Simulation summary

We ran r2SCAN+rVV10 on La3Al2Sn2 (space group Immm, orthorhombic) and found that its max. atomic moment is 0.20 Bohr magnetons, its μ_0M_s is 0.00 T, its magnitude of the spin polarization at the Fermi level is 0.00 % and its E(lowest non-FM order) − E(FM) is -7 meV per magnetic atom.
When Sr6Y2Al4O15 (space group C2, monoclinic) is calculated with r2SCANh, the magnetic moment per atom is 0.00 Bohr magnetons per atom.
We ran r²SCAN on the (001) orthorhombic CaHfO3 surface (space group Pnma, orthorhombic) and found that its specific surface energy is 1.42 J m⁻².
We ran r²SCAN on BiPtSe (space group P213) and found that its calculated band gap is 0.00 eV. Experiment gives BiPtSe (pyrite type) a band gap of 0 eV (a metal, no gap).
When GaAsS3 (space group Cmc21) is calculated with MPB, on r2SCAN with the gap of HSE06 (remark: the shortest wavelength that was tried), the short-wavelength limit of anomalous group-velocity dispersion in a waveguide is 1052 nm.
When Y2GeO5 (space group C2/c) is calculated with r²SCAN, the density is 4.86 g/cc, the energy above the convex hull of competing phases is -2 meV/atom and the E_coh per atom is 6.47 eV per atom. Experiment gives Y2GeO5 (phase not stated) a density of 4.83 g/cm³.
We ran r²SCAN on the (11-20) ZnInPS surface (space group R3m, rhombohedral) and found that its ionisation energy is 5.63 eV.
When Mg4ZnSe5 (space group Cmc21) is calculated with HSEsol, the ΔEf is -1.29 eV per atom.